Computed values

crystal, symmetry, theory, remark, energy of mixing from CoAl and NiAl in the Pm-3m structure [meV/atom]
CoNiAl2, P4/mmm, PBE, doubtful: it includes the strain energy of another functional's geometry, 17.28